Relaxed structures from a DFT study of SiH2(NEt2)2 adsorbed on Si0.5Ge0.5(100), with OH on each dimer's Si and H on its Ge, on alternate sides of the row

They can include metastable forms and reference structures, such as a clean host or a free molecule. Learned potentials proposed many of the starting structures, and made any amorphous part.

A slab (C8Ge56H70N2O8Si57), relaxed in r2SCAN+rVV10 with the first 64 atoms held:
201
Lattice="15.6507 0 0 0 15.6507 0 0 0 35" pbc="T T F"
H 3.106 1.932 5.044
H 12.511 1.949 5.015
H 0.802 1.977 5.049
H 4.72 1.985 5.044
H 7.021 1.953 5.046
H 8.6 1.961 5.017
H 10.97 1.971 5.021
H 14.876 1.952 5.017
H 0.786 5.855 5
H 3.148 5.877 5.029
H 4.722 5.863 5.037
H 7.016 5.871 5.036
H 8.607 5.855 5.006
H 10.966 5.875 5.018
H 12.543 5.861 5.042
H 14.841 5.87 5.036
H 0.775 9.786 5.017
H 3.144 9.796 5.021
H 4.685 9.774 5.015
H 7.051 9.777 5.017
H 8.627 9.803 5.049
H 10.931 9.757 5.044
H 12.545 9.81 5.044
H 14.847 9.778 5.046
H 0.782 13.68 5.006
H 3.14 13.701 5.018
H 4.718 13.687 5.042
H 7.015 13.696 5.036
H 8.612 13.68 5
H 10.973 13.703 5.029
H 12.547 13.688 5.037
H 14.841 13.697 5.036
Si 1.956 1.956 5.959
Si 5.869 1.956 5.959
Ge 9.782 1.956 5.959
Ge 13.694 1.956 5.959
Ge 1.956 5.869 5.959
Si 5.869 5.869 5.959
Ge 9.782 5.869 5.959
Si 13.694 5.869 5.959
Ge 1.956 9.782 5.959
Ge 5.869 9.782 5.959
Si 9.782 9.782 5.959
Si 13.694 9.782 5.959
Ge 1.956 13.694 5.959
Si 5.869 13.694 5.959
Ge 9.782 13.694 5.959
Si 13.694 13.694 5.959
Ge 1.956 0 7.343
Si 5.869 0 7.343
Si 9.782 0 7.343
Si 13.694 0 7.343
Si 1.956 3.913 7.343
Ge 5.869 3.913 7.343
Ge 9.782 3.913 7.343
Ge 13.694 3.913 7.343
Si 1.956 7.825 7.343
Si 5.869 7.825 7.343
Ge 9.782 7.825 7.343
Si 13.694 7.825 7.343
Ge 1.956 11.738 7.343
Ge 5.869 11.738 7.343
Si 9.782 11.738 7.343
Ge 13.694 11.738 7.343
Ge 7.825 0.004 8.719
Ge 0.026 3.921 8.743
Si 11.739 3.933 8.715
Si 3.889 3.956 8.705
Ge 0.001 7.833 8.725
Si 3.913 7.765 8.677
Si 11.765 7.791 8.689
Ge 7.852 11.746 8.74
Si 3.913 11.759 8.717
Si 11.716 11.785 8.705
Si 3.939 15.616 8.69
Si 11.74 15.59 8.675
Ge 7.823 3.957 8.784
Ge 7.795 7.795 8.759
Ge 15.647 11.784 8.789
Ge 15.62 15.622 8.764
Ge 3.929 1.948 9.997
Ge 11.758 1.929 9.989
Ge 3.93 9.754 9.993
Ge 11.763 9.776 9.99
Si 7.803 1.964 10.058
Si 15.628 1.958 10.065
Si 3.937 5.868 10.132
Si 7.809 9.78 10.056
Si 15.634 9.793 10.07
Si 11.766 13.697 10.134
Si 7.793 5.884 10.223
Ge 11.755 5.869 10.166
Ge 15.64 5.88 10.218
Ge 3.923 13.696 10.17
Ge 7.819 13.706 10.214
Si 15.619 13.711 10.233
Ge 1.942 1.919 11.388
Si 5.877 1.945 11.359
Ge 9.77 1.941 11.37
Si 13.696 1.968 11.364
Ge 9.776 9.749 11.374
Ge 1.95 9.779 11.391
Si 5.879 9.791 11.355
Si 13.702 9.77 11.364
Ge 2.011 5.865 11.613
Si 5.846 5.892 11.569
Ge 9.756 5.898 11.631
Si 13.686 5.869 11.632
Ge 1.929 13.732 11.649
Si 5.863 13.694 11.623
Ge 9.839 13.701 11.613
Si 13.67 13.731 11.579
Si 5.879 0.099 12.822
Si 13.71 0.123 12.825
Si 13.682 3.812 12.839
Si 5.892 7.936 12.807
Si 13.699 7.927 12.834
Si 5.871 11.635 12.828
Ge 1.983 3.8 12.938
Ge 5.852 3.827 12.859
Ge 9.802 3.811 12.925
Si 9.775 7.931 12.921
Ge 9.803 11.628 12.927
Ge 13.672 11.656 12.857
Si 1.921 0.111 12.951
Ge 9.789 0.096 12.962
Ge 1.956 7.912 12.962
Ge 1.99 11.649 12.962
Ge 3.937 0.722 14.094
Si 7.772 0.664 14.122
Si 15.596 0.681 14.139
Si 3.95 3.174 14.145
Si 11.797 3.237 14.113
Ge 15.599 3.155 14.123
Si 7.806 8.493 14.079
Si 15.597 8.497 14.126
Ge 3.993 8.586 14.131
Ge 11.759 8.554 14.116
Si 4.006 11.04 14.114
Ge 7.776 10.961 14.119
Si 11.763 11.012 14.141
Ge 11.814 0.777 14.152
Ge 7.805 3.128 14.159
Ge 15.623 10.959 14.159
H 4.029 0.178 15.53
H 15.561 3.752 15.541
O 7.771 0.008 15.647
O 15.41 0.022 15.627
H 11.872 0.234 15.589
H 7.769 3.663 15.604
O 11.883 3.925 15.625
O 7.815 7.841 15.608
H 11.812 7.995 15.552
H 4.077 8.057 15.578
H 7.735 11.491 15.566
H 15.549 11.484 15.606
O 4.192 11.66 15.646
O 4.099 3.762 15.688
O 15.595 7.854 15.657
O 11.879 11.628 15.676
H 6.96 7.762 16.039
H 6.912 15.462 16.031
H 11.053 3.971 16.107
H 14.733 7.767 16.074
H 11.063 11.672 16.181
H 3.477 3.394 16.327
H 3.472 11.491 16.26
H 3.045 13.9 16.359
H 0.029 0.471 16.477
H 1.401 14.384 16.697
H 13.866 1.956 16.786
H 2.41 1.82 16.89
H 1.578 12.009 17.119
H 5.146 13.908 17.183
C 2.32 14.032 17.172
H 5.434 15.634 17.492
H 0.416 2.976 17.552
H 13.698 3.448 17.703
C 14.012 2.407 17.77
C 2.057 12.684 17.834
C 5.252 14.664 17.965
N 0.392 0.975 18.118
Si 2.138 0.986 18.106
N 2.776 15.056 18.116
C 15.466 2.332 18.203
H 2.975 12.215 18.197
H 13.35 1.9 18.475
H 14.322 15.501 18.498
H 6.125 14.405 18.566
H 1.382 12.781 18.687
H 0.182 14.653 18.725
C 4.007 14.75 18.842
C 15.332 15.605 18.904
H 15.572 2.736 19.219
H 2.757 1.69 19.264
H 3.88 13.808 19.388
H 4.151 15.524 19.6
C 15.276 0.228 20.401
H 14.716 1.136 20.629
H 0.631 0.335 20.817
H 14.784 15.05 20.914

A slab (C8Ge56H70N2O8Si57), relaxed in r2SCAN+rVV10 with the first 64 atoms held:
201
Lattice="15.6507 0 0 0 15.6507 0 0 0 35" pbc="T T F"
H 3.106 1.932 5.044
H 12.511 1.949 5.015
H 0.802 1.977 5.049
H 4.72 1.985 5.044
H 7.021 1.953 5.046
H 8.6 1.961 5.017
H 10.97 1.971 5.021
H 14.876 1.952 5.017
H 0.786 5.855 5
H 3.148 5.877 5.029
H 4.722 5.863 5.037
H 7.016 5.871 5.036
H 8.607 5.855 5.006
H 10.966 5.875 5.018
H 12.543 5.861 5.042
H 14.841 5.87 5.036
H 0.775 9.786 5.017
H 3.144 9.796 5.021
H 4.685 9.774 5.015
H 7.051 9.777 5.017
H 8.627 9.803 5.049
H 10.931 9.757 5.044
H 12.545 9.81 5.044
H 14.847 9.778 5.046
H 0.782 13.68 5.006
H 3.14 13.701 5.018
H 4.718 13.687 5.042
H 7.015 13.696 5.036
H 8.612 13.68 5
H 10.973 13.703 5.029
H 12.547 13.688 5.037
H 14.841 13.697 5.036
Si 1.956 1.956 5.959
Si 5.869 1.956 5.959
Ge 9.782 1.956 5.959
Ge 13.694 1.956 5.959
Ge 1.956 5.869 5.959
Si 5.869 5.869 5.959
Ge 9.782 5.869 5.959
Si 13.694 5.869 5.959
Ge 1.956 9.782 5.959
Ge 5.869 9.782 5.959
Si 9.782 9.782 5.959
Si 13.694 9.782 5.959
Ge 1.956 13.694 5.959
Si 5.869 13.694 5.959
Ge 9.782 13.694 5.959
Si 13.694 13.694 5.959
Ge 1.956 0 7.343
Si 5.869 0 7.343
Si 9.782 0 7.343
Si 13.694 0 7.343
Si 1.956 3.913 7.343
Ge 5.869 3.913 7.343
Ge 9.782 3.913 7.343
Ge 13.694 3.913 7.343
Si 1.956 7.825 7.343
Si 5.869 7.825 7.343
Ge 9.782 7.825 7.343
Si 13.694 7.825 7.343
Ge 1.956 11.738 7.343
Ge 5.869 11.738 7.343
Si 9.782 11.738 7.343
Ge 13.694 11.738 7.343
Ge 7.824 0.008 8.72
Ge 0.025 3.923 8.745
Si 11.74 3.934 8.717
Si 3.89 3.957 8.704
Ge -0.001 7.831 8.724
Si 3.914 7.763 8.675
Si 11.766 7.789 8.689
Ge 7.852 11.749 8.739
Si 3.913 11.757 8.715
Si 11.716 11.783 8.703
Si 3.94 15.616 8.689
Si 11.741 15.592 8.676
Ge 7.823 3.956 8.787
Ge 7.793 7.794 8.759
Ge 15.647 11.78 8.789
Ge 15.619 15.622 8.763
Ge 3.936 1.95 9.993
Ge 11.761 1.929 9.993
Ge 3.93 9.752 9.99
Ge 11.764 9.775 9.989
Si 7.806 1.965 10.066
Si 15.629 1.958 10.062
Si 3.937 5.867 10.133
Si 7.802 9.783 10.052
Si 15.629 9.788 10.07
Si 11.766 13.695 10.13
Si 7.798 5.883 10.226
Ge 11.759 5.869 10.172
Ge 15.639 5.882 10.224
Ge 3.928 13.693 10.166
Ge 7.812 13.709 10.214
Si 15.618 13.709 10.227
Ge 1.947 1.921 11.377
Si 5.877 1.943 11.365
Ge 9.775 1.945 11.379
Si 13.702 1.973 11.369
Ge 9.77 9.739 11.362
Ge 1.948 9.761 11.383
Si 5.876 9.803 11.356
Si 13.698 9.766 11.369
Ge 2.012 5.872 11.616
Si 5.847 5.892 11.566
Ge 9.761 5.903 11.639
Si 13.687 5.875 11.645
Ge 1.932 13.717 11.634
Si 5.86 13.694 11.632
Ge 9.835 13.7 11.601
Si 13.67 13.719 11.575
Si 5.874 0.1 12.834
Si 13.713 0.113 12.815
Si 5.898 7.94 12.792
Si 13.696 7.936 12.849
Si 5.859 11.64 12.847
Si 1.946 0.101 12.922
Ge 1.975 3.799 12.932
Ge 5.851 3.827 12.863
Ge 9.81 3.816 12.939
Si 13.69 3.814 12.852
Si 9.783 7.939 12.928
Ge 1.987 11.633 12.937
Ge 9.791 11.623 12.897
Ge 13.673 11.651 12.864
Ge 9.786 0.089 12.961
Ge 1.942 7.912 12.976
Ge 3.933 0.721 14.115
Si 7.775 0.669 14.124
Si 15.63 0.662 14.087
Ge 11.816 0.771 14.141
Ge 15.602 3.132 14.133
Si 3.939 3.177 14.138
Si 11.807 3.23 14.125
Si 7.806 8.496 14.072
Ge 4.001 8.59 14.108
Ge 11.761 8.568 14.137
Si 3.982 11.045 14.126
Ge 7.777 10.962 14.115
Si 11.741 11.032 14.127
Ge 7.807 3.132 14.162
Si 15.576 8.486 14.168
Ge 15.636 10.962 14.16
H 4.14 8.042 15.544
O 15.645 0 15.612
H 3.987 0.168 15.552
H 11.891 0.226 15.583
H 7.766 3.66 15.609
H 15.574 3.659 15.581
O 11.923 3.874 15.65
O 7.809 7.844 15.601
O 15.387 7.788 15.634
H 11.798 8.006 15.567
H 7.759 11.49 15.562
H 15.61 11.569 15.571
O 11.781 11.723 15.641
O 7.783 0.016 15.65
O 4.058 3.789 15.678
O 4.099 11.659 15.662
H 6.957 7.813 16.045
H 14.792 15.568 16.048
H 10.927 11.83 16.07
H 6.926 15.575 16.077
H 3.261 3.732 16.214
H 11.111 3.912 16.162
H 3.363 11.444 16.247
H 1.794 6.314 16.264
H 0.269 8.041 16.441
H 13.768 10.93 16.78
H 1.817 10.406 16.966
H 3.328 5.965 17.072
H 14.232 9.281 17.114
C 2.3 6.293 17.232
H 2.907 8.345 17.264
H 15.624 13.259 17.438
H 13.874 13.017 17.491
C 13.978 10.229 17.592
H 11.938 9.594 17.803
H 1.802 5.552 17.862
C 2.31 7.669 17.882
N 0.974 8.28 18.025
C 14.768 13.143 18.106
Si 1.039 10.018 18.194
H 15.486 6.557 18.368
C 12.712 10.051 18.42
N 15.131 10.674 18.381
H 14.655 14.066 18.679
H 12.324 11.006 18.779
C 0.039 7.51 18.865
H 2.817 7.611 18.854
H 14.745 8.054 18.88
C 14.967 11.963 19.054
H 12.888 9.409 19.286
H 1.842 10.495 19.355
H 14.12 11.902 19.747
H 0.202 12.136 19.67
H 1.405 6.654 20.334
C 0.509 7.275 20.294
H 0.726 8.22 20.795
H 15.38 6.764 20.86

A slab (C8Ge56H70N2O8Si57), relaxed in r2SCAN+rVV10 with the first 64 atoms held:
201
Lattice="15.6507 0 0 0 15.6507 0 0 0 35" pbc="T T F"
H 3.106 1.932 5.044
H 12.511 1.949 5.015
H 0.802 1.977 5.049
H 4.72 1.985 5.044
H 7.021 1.953 5.046
H 8.6 1.961 5.017
H 10.97 1.971 5.021
H 14.876 1.952 5.017
H 0.786 5.855 5
H 3.148 5.877 5.029
H 4.722 5.863 5.037
H 7.016 5.871 5.036
H 8.607 5.855 5.006
H 10.966 5.875 5.018
H 12.543 5.861 5.042
H 14.841 5.87 5.036
H 0.775 9.786 5.017
H 3.144 9.796 5.021
H 4.685 9.774 5.015
H 7.051 9.777 5.017
H 8.627 9.803 5.049
H 10.931 9.757 5.044
H 12.545 9.81 5.044
H 14.847 9.778 5.046
H 0.782 13.68 5.006
H 3.14 13.701 5.018
H 4.718 13.687 5.042
H 7.015 13.696 5.036
H 8.612 13.68 5
H 10.973 13.703 5.029
H 12.547 13.688 5.037
H 14.841 13.697 5.036
Si 1.956 1.956 5.959
Si 5.869 1.956 5.959
Ge 9.782 1.956 5.959
Ge 13.694 1.956 5.959
Ge 1.956 5.869 5.959
Si 5.869 5.869 5.959
Ge 9.782 5.869 5.959
Si 13.694 5.869 5.959
Ge 1.956 9.782 5.959
Ge 5.869 9.782 5.959
Si 9.782 9.782 5.959
Si 13.694 9.782 5.959
Ge 1.956 13.694 5.959
Si 5.869 13.694 5.959
Ge 9.782 13.694 5.959
Si 13.694 13.694 5.959
Ge 1.956 0 7.343
Si 5.869 0 7.343
Si 9.782 0 7.343
Si 13.694 0 7.343
Si 1.956 3.913 7.343
Ge 5.869 3.913 7.343
Ge 9.782 3.913 7.343
Ge 13.694 3.913 7.343
Si 1.956 7.825 7.343
Si 5.869 7.825 7.343
Ge 9.782 7.825 7.343
Si 13.694 7.825 7.343
Ge 1.956 11.738 7.343
Ge 5.869 11.738 7.343
Si 9.782 11.738 7.343
Ge 13.694 11.738 7.343
Ge 7.825 0.007 8.721
Ge 0.025 3.923 8.742
Si 11.738 3.932 8.713
Si 3.891 3.954 8.703
Ge 0.001 7.837 8.725
Si 3.914 7.765 8.673
Si 11.765 7.794 8.687
Ge 7.852 11.747 8.742
Si 3.913 11.76 8.717
Si 11.717 11.786 8.706
Si 3.938 15.615 8.691
Si 11.74 15.589 8.677
Ge 7.822 3.955 8.787
Ge 7.796 7.792 8.758
Ge 15.647 11.784 8.79
Ge 15.62 15.621 8.765
Ge 3.931 1.947 9.996
Ge 11.752 1.929 9.99
Ge 3.934 9.754 9.988
Ge 11.769 9.778 9.993
Si 7.799 1.963 10.066
Si 15.626 1.959 10.061
Si 3.945 5.868 10.124
Si 7.812 9.778 10.053
Si 15.637 9.795 10.075
Si 11.768 13.696 10.139
Si 7.792 5.882 10.225
Ge 11.748 5.871 10.158
Ge 15.64 5.883 10.215
Ge 3.92 13.696 10.174
Ge 7.816 13.708 10.216
Si 15.619 13.71 10.236
Si 5.884 9.785 11.348
Ge 1.941 1.923 11.38
Si 5.871 1.941 11.37
Ge 9.767 1.946 11.379
Si 13.693 1.974 11.36
Ge 9.778 9.748 11.372
Ge 1.959 9.785 11.39
Si 13.706 9.774 11.373
Ge 2.021 5.87 11.596
Si 5.846 5.888 11.572
Ge 9.754 5.898 11.632
Si 13.677 5.876 11.617
Si 5.86 13.696 11.627
Ge 9.838 13.7 11.612
Si 13.673 13.724 11.588
Ge 1.925 13.724 11.658
Si 5.865 0.097 12.841
Si 13.707 0.126 12.822
Si 13.673 3.827 12.823
Si 5.894 7.934 12.808
Si 13.696 7.922 12.831
Si 5.872 11.629 12.813
Si 1.926 0.115 12.943
Ge 1.982 3.813 12.923
Ge 5.833 3.822 12.871
Ge 9.796 3.817 12.939
Ge 1.968 7.909 12.947
Si 9.776 7.932 12.922
Ge 9.805 11.627 12.923
Ge 13.684 11.652 12.883
Ge 9.774 0.094 12.965
Ge 1.996 11.642 12.978
Ge 3.922 0.71 14.124
Si 7.762 0.664 14.138
Si 15.611 0.744 14.086
Ge 11.805 0.788 14.136
Si 11.801 3.245 14.111
Ge 15.592 3.196 14.099
Si 7.81 8.502 14.077
Si 15.605 8.466 14.109
Ge 3.996 8.593 14.13
Ge 11.761 8.552 14.12
Ge 7.775 10.968 14.111
Si 11.761 11.011 14.145
Si 4.021 11.051 14.125
Ge 7.794 3.129 14.165
Si 3.918 3.152 14.159
Ge 15.64 10.919 14.169
H 3.963 0.145 15.55
H 15.55 3.706 15.549
H 11.879 0.265 15.583
H 7.76 3.664 15.61
O 11.938 3.899 15.631
O 15.624 7.809 15.633
O 7.833 7.86 15.61
H 4.076 8.04 15.571
H 11.811 7.991 15.554
H 15.603 11.371 15.637
H 7.731 11.497 15.558
O 4.264 11.682 15.631
O 7.772 0.012 15.662
O 15.589 0.211 15.66
O 11.857 11.639 15.681
H 1.391 13.576 15.72
O 3.947 3.603 15.755
H 3.781 4.529 15.948
H 14.757 0.318 16.132
H 14.773 7.714 16.07
H 7.022 7.952 16.119
H 6.922 15.45 16.06
H 11.149 3.874 16.18
H 11.044 11.627 16.194
H 3.512 11.689 16.247
H 14.674 13.601 16.192
H 5.253 13.855 16.7
H 14.025 12.315 17.176
Si 1.634 13.294 17.157
C 14.478 13.312 17.226
H 12.578 14.331 17.226
H 1.758 0.381 17.278
H 2.293 11.943 17.282
H 5.334 15.385 17.613
C 5.278 14.296 17.699
C 13.474 14.274 17.847
H 3.377 0.686 17.861
N 0.105 13.286 17.926
N 2.781 14.323 17.898
H 13.896 15.278 17.956
C 2.474 0.095 18.053
H 6.183 13.954 18.208
C 4.036 13.878 18.485
H 4.017 12.787 18.558
H 13.162 13.951 18.843
H 0.142 10.718 18.904
H 14.159 11.323 19.192
C 0.063 12.843 19.318
C 1.903 0.448 19.422
H 1.743 1.525 19.503
C 15.202 11.418 19.499
H 4.117 14.253 19.514
H 0.947 15.596 19.574
H 1.078 12.922 19.721
H 15.105 13.533 19.915
H 2.578 0.151 20.228
H 15.267 11.121 20.548

A slab (C8Ge56H70N2O8Si57), relaxed in r2SCAN+rVV10 with the first 64 atoms held:
201
Lattice="15.6507 0 0 0 15.6507 0 0 0 35" pbc="T T F"
H 3.106 1.932 5.044
H 12.511 1.949 5.015
H 0.802 1.977 5.049
H 4.72 1.985 5.044
H 7.021 1.953 5.046
H 8.6 1.961 5.017
H 10.97 1.971 5.021
H 14.876 1.952 5.017
H 0.786 5.855 5
H 3.148 5.877 5.029
H 4.722 5.863 5.037
H 7.016 5.871 5.036
H 8.607 5.855 5.006
H 10.966 5.875 5.018
H 12.543 5.861 5.042
H 14.841 5.87 5.036
H 0.775 9.786 5.017
H 3.144 9.796 5.021
H 4.685 9.774 5.015
H 7.051 9.777 5.017
H 8.627 9.803 5.049
H 10.931 9.757 5.044
H 12.545 9.81 5.044
H 14.847 9.778 5.046
H 0.782 13.68 5.006
H 3.14 13.701 5.018
H 4.718 13.687 5.042
H 7.015 13.696 5.036
H 8.612 13.68 5
H 10.973 13.703 5.029
H 12.547 13.688 5.037
H 14.841 13.697 5.036
Si 1.956 1.956 5.959
Si 5.869 1.956 5.959
Ge 9.782 1.956 5.959
Ge 13.694 1.956 5.959
Ge 1.956 5.869 5.959
Si 5.869 5.869 5.959
Ge 9.782 5.869 5.959
Si 13.694 5.869 5.959
Ge 1.956 9.782 5.959
Ge 5.869 9.782 5.959
Si 9.782 9.782 5.959
Si 13.694 9.782 5.959
Ge 1.956 13.694 5.959
Si 5.869 13.694 5.959
Ge 9.782 13.694 5.959
Si 13.694 13.694 5.959
Ge 1.956 0 7.343
Si 5.869 0 7.343
Si 9.782 0 7.343
Si 13.694 0 7.343
Si 1.956 3.913 7.343
Ge 5.869 3.913 7.343
Ge 9.782 3.913 7.343
Ge 13.694 3.913 7.343
Si 1.956 7.825 7.343
Si 5.869 7.825 7.343
Ge 9.782 7.825 7.343
Si 13.694 7.825 7.343
Ge 1.956 11.738 7.343
Ge 5.869 11.738 7.343
Si 9.782 11.738 7.343
Ge 13.694 11.738 7.343
Ge 7.827 0.006 8.723
Ge 0.025 3.923 8.744
Si 11.739 3.935 8.718
Si 3.89 3.957 8.703
Ge 0 7.828 8.719
Si 3.914 7.758 8.668
Si 11.763 7.794 8.693
Ge 7.853 11.747 8.745
Si 3.914 11.758 8.711
Si 11.715 11.783 8.706
Si 3.94 15.619 8.684
Si 11.738 15.59 8.677
Ge 7.823 3.96 8.79
Ge 7.798 7.802 8.767
Ge 15.647 11.78 8.787
Ge 15.619 15.624 8.759
Ge 3.936 1.95 9.991
Ge 11.757 1.929 9.992
Ge 3.932 9.746 9.973
Ge 11.756 9.777 10
Si 7.807 1.965 10.067
Si 15.628 1.958 10.062
Si 3.937 5.866 10.13
Si 7.817 9.788 10.073
Si 15.63 9.785 10.06
Si 11.76 13.694 10.136
Si 7.796 5.889 10.232
Ge 11.754 5.872 10.172
Ge 15.637 5.882 10.221
Ge 3.93 13.699 10.156
Ge 7.821 13.706 10.221
Si 15.616 13.712 10.221
Si 5.868 9.79 11.343
Ge 1.948 1.923 11.375
Si 5.876 1.942 11.365
Ge 9.774 1.947 11.383
Si 13.698 1.971 11.365
Ge 1.954 9.76 11.363
Ge 9.781 9.77 11.411
Si 13.704 9.762 11.36
Ge 2.012 5.871 11.61
Si 5.843 5.895 11.57
Ge 9.759 5.911 11.647
Si 13.684 5.875 11.641
Ge 1.934 13.728 11.62
Si 5.858 13.699 11.621
Ge 9.838 13.686 11.628
Si 13.67 13.72 11.567
Si 5.874 0.1 12.835
Si 13.71 0.111 12.813
Si 13.685 3.813 12.844
Si 5.881 7.942 12.802
Si 13.696 7.933 12.849
Si 5.846 11.635 12.806
Ge 13.662 11.649 12.839
Si 1.949 0.103 12.921
Ge 1.976 3.801 12.927
Ge 5.849 3.827 12.86
Ge 9.809 3.819 12.942
Si 9.781 7.943 12.949
Ge 1.989 11.64 12.905
Ge 9.787 0.089 12.966
Ge 1.961 7.916 12.96
Ge 9.813 11.64 12.995
Ge 3.933 0.728 14.117
Si 7.775 0.673 14.123
Si 15.63 0.672 14.074
Ge 11.818 0.772 14.146
Ge 15.6 3.138 14.121
Si 3.937 3.187 14.14
Si 11.808 3.232 14.125
Si 7.79 8.496 14.08
Si 15.605 8.514 14.121
Ge 3.99 8.607 14.135
Ge 11.767 8.574 14.148
Ge 7.737 10.965 14.101
Ge 15.636 10.971 14.115
Si 3.978 11.065 14.1
Ge 7.804 3.135 14.161
Si 11.8 11.046 14.213
H 7.58 11.506 15.531
O 15.641 0.025 15.608
H 3.986 0.169 15.554
H 11.898 0.226 15.589
H 7.76 3.66 15.609
H 15.568 3.655 15.571
O 11.935 3.883 15.647
O 7.765 7.837 15.606
H 11.834 7.977 15.569
H 4.072 8.07 15.578
H 0.006 11.507 15.557
O 4.096 11.734 15.617
O 7.772 0.021 15.655
O 4.062 3.814 15.672
O 15.636 7.897 15.662
O 12.088 11.685 15.676
H 6.896 7.747 16.008
H 6.919 0.026 16.1
H 14.802 0.054 16.077
H 3.284 11.765 16.131
H 3.263 3.807 16.204
H 11.136 3.881 16.181
H 14.837 8.014 16.185
H 10.087 9.836 16.507
H 11.499 11.784 16.496
H 9.197 12.481 16.455
H 14.245 12.512 16.711
H 10.052 13.9 17.007
H 8.54 10.362 17.173
H 0.641 13.803 17.287
C 9.515 9.951 17.431
H 14.839 10.321 17.369
C 9.597 12.967 17.35
H 13.873 14.044 17.466
H 13.143 9.905 17.596
C 14.313 13.06 17.658
H 9.352 8.953 17.84
H 7.743 13.936 17.832
N 10.679 12.128 17.902
C 14.091 10.053 18.119
C 0.121 13.229 18.056
H 0.626 12.266 18.153
C 8.463 13.274 18.315
C 10.25 10.819 18.435
H 14.398 9.109 18.576
H 7.93 12.371 18.619
H 11.785 14.359 18.627
N 13.494 12.424 18.692
H 11.155 10.298 18.765
Si 11.88 12.912 18.931
H 0.211 13.758 19.007
C 13.97 11.137 19.188
H 8.831 13.771 19.216
H 9.63 10.948 19.333
H 14.943 11.267 19.678
H 13.281 10.807 19.972
H 11.53 12.58 20.339
